First-principles data

We ran HSE06 ΔSCF on r2SCAN geometries on a pair made of hydrogen in an interstitial position and carbon incorporated on the nitrogen sublattice (H_{i}–C_{N}) in boron nitride [F-43m] (charge 0, atom: C with 1 H at 1.07 Å and 4 B at 1.56 to 1.69 Å, part of the defect) (remark: such values missed their lab check) and found that its C 1s BE shift referenced to the carbon-on-nitrogen defect with charge -1 is 2.87 eV.
When a C atom (in C5CrO5; bonded to Cr, and to 2 Ni and 2 Al of the surface) of reacted Cr(CO)6 (split into C5CrO5 (on Al and Ni) and CO (on Ni)) on bare NiAl(110) (coverage 1.08 per nm²) is calculated with RPBE ΔSCF on r2SCAN+rVV10 geometries (remark: not checked against measurements; other products may be lower), the binding-energy shift ΔEb of the C 1s photoemission peak after adding the work function of the surface without adsorbates, taking C attached to O and Cr in gas-phase Cr(CO)6 as zero is -5.75 eV.
When a C atom (in C5H13O2Si; bonded to 2 H, C and Si) of the adsorbed product of the step O-H* + Si(nPr)(OMe)3 → O-Si(nPr)(OMe)2* + MeOH on amorphous SiO2 with a surface OH density of 4.1 nm⁻² (coverage 0.69 × 10¹⁴ cm⁻²) is calculated with r2SCAN ΔSCF on r2SCAN+rVV10 geometries (remark: not checked against measurements; one small patch, and a learned potential made the glass; the surface is metastable, as it has a lower form; the product may have lower forms), the core-level C 1s binding-energy shift (relative to C bonded to 2 H, C and Si in gaseous Si(nPr)(OMe)3) is 0.60 eV, the initial-state part of the C 1s shift (relative to C bonded to 2 H, C and Si in gaseous Si(nPr)(OMe)3) is 1.11 eV and the final-state (screening) part of the C 1s shift (relative to C bonded to 2 H, C and Si in gaseous Si(nPr)(OMe)3) is -0.51 eV.
When a C atom (bonded to H and 2 C; one of 5 alike) of intact adsorbed PhSH on amorphous HfO2 with 6.7 OH per nm² (coverage 0.84 per nm²) is calculated with HSE06 ΔSCF on r2SCAN+rVV10 geometries (remark: not checked against measurements; one small patch, and a learned potential made the glass), the core-level C 1s binding-energy shift (relative to C bonded to H and 2 C in gaseous PhSH, 1.39 and 1.40 Å from its heavy neighbours) is -0.64 eV.
When a C atom (bonded to 2 H, C and Ga; one of 2 alike) of intact adsorbed GaEt3 on bare NiSi (010) substrate (Pnma axes, b < a, c) (coverage 0.89 × 10¹⁴ cm⁻²) is calculated with r2SCAN ΔSCF on r2SCAN+rVV10 geometries (remark: not checked against measurements; the thin slab distorts; the surface is metastable, as it has a lower form; partly dissociated, with a bond stretched by over 18%; at best metastable, as a reacted form is lower), the core-level C 1s binding-energy shift (relative to C bonded to 2 H, C and Ga in gaseous GaEt3, after adding the adsorbate-free surface's work function) is -1.38 eV, the initial-state part of the C 1s shift (relative to C bonded to 2 H, C and Ga in gaseous GaEt3, after adding the adsorbate-free surface's work function) is 0.63 eV and the final-state (screening) part of the C 1s shift (relative to C bonded to 2 H, C and Ga in gaseous GaEt3, after adding the adsorbate-free surface's work function) is -2.01 eV.
We ran r2SCAN ΔSCF on r2SCAN+rVV10 geometries on a C atom (bonded to 3 H and N; one of 6 alike) of intact adsorbed SiH(NMe2)3 on pristine α-Al2O3(0001) (coverage 0.73 × 10¹⁴ cm⁻²) (remark: not checked against measurements) and found that its C 1s binding energy shift with respect to C bound to 3 H and one N in gaseous tris(dimethylamino)silane is 0.39 eV, its C 1s core-level shift in the initial-state approximation, referenced to C bonded to 3 H and N in gaseous HSi(NMe2)3 is 1.46 eV and its final-state (screening) part of the C 1s shift (relative to C bonded to 3 H and N in gaseous SiH(NMe2)3) is -1.07 eV.
We ran PBEsol ΔSCF on r2SCAN+rVV10 geometries on a C atom (bonded to 2 H, O and C) of intact adsorbed EtOH on bare, unpassivated (110) GaAs (coverage 0.74 × 10¹⁴ cm⁻²) (remark: not checked against measurements; less sure, as electrons probably drifted into a level that the hole pulls down) and found that its core-level C 1s binding-energy shift (relative to C bonded to 2 H, O and C in gaseous EtOH) is -0.51 eV.
When a C atom (in C5H5; bonded to H and 2 C, and to Ir of the surface; one of 5 alike) of the adsorbed product of the step RuCp2 → Ru(C5H5)* + C5H5* on 0.25 ML O(fcc)/Ir(111)-(2×2) (coverage 0.98 × 10¹⁴ cm⁻²) is calculated with PBEsol ΔSCF on r2SCAN+rVV10 geometries (remark: not checked against measurements; the product may have lower forms), the C 1s core-electron binding energy shift (ΔCEBE) from C attached to H, 2 C and Ru in an isolated RuCp2 molecule after adding the work function of the surface without adsorbate is -0.26 eV.
When a C atom (bonded to 3 C, and to Ti of the surface) of intact adsorbed benzaldehyde on bare TiN(100) (coverage 0.86 per nm²) is calculated with RPBE ΔSCF on r2SCAN+rVV10 geometries (remark: not checked against measurements), the core-level C 1s binding-energy shift (relative to C bonded to 3 C in gaseous benzaldehyde, after adding the adsorbate-free surface's work function) is -3.05 eV.
When a C atom (in C7H6O; bonded to 3 C) of reacted benzaldehyde (inserted into a surface Si-Si bond) on Cl/Si(100)-(2×1) (1 ML, one Cl per dimer atom) (coverage 0.85 × 10¹⁴ cm⁻²) is calculated with PBEsol ΔSCF on r2SCAN+rVV10 geometries (remark: not checked against measurements; other products may be lower), the core-level C 1s binding-energy shift (relative to C bonded to 3 C in gaseous benzaldehyde) is -1.18 eV.
We ran HSE06 ΔSCF on r2SCAN geometries on yttrium incorporated on the silicon sublattice (Y_{Si}) in 4H-silicon carbide [P6_3mc] (4H polytype, charge -1, on the Si site with 4 C at 1.88 to 1.89 Å, atom: C with 3 Si at 1.81 to 1.82 Å and 1 Y at 2.22 Å, 2.2 Å from the defect) (remark: such values missed their lab check) and found that its ΔEB(C 1s) relative to the same site in the perfect lattice is -1.58 eV and its C 1s XPS chemical shift vs. the mean of all carbon sites in the defect-free crystal is -1.60 eV.
We ran r2SCAN ΔSCF on r2SCAN+rVV10 geometries on a C atom (bonded to H and 2 C, and to 2 W of the surface; one of 2 alike) of intact adsorbed pyrrole on adsorbate-free W(110) (coverage 0.88 × 10¹⁴ cm⁻²) (remark: not checked against measurements) and found that its core-level C 1s binding-energy shift (relative to C bonded to H and 2 C in gaseous pyrrole, after adding the adsorbate-free surface's work function) is -0.66 eV, its initial-state part of the C 1s shift (relative to C bonded to H and 2 C in gaseous pyrrole, after adding the adsorbate-free surface's work function) is 2.53 eV and its final-state (screening) part of the C 1s shift (relative to C bonded to H and 2 C in gaseous pyrrole, after adding the adsorbate-free surface's work function) is -3.19 eV.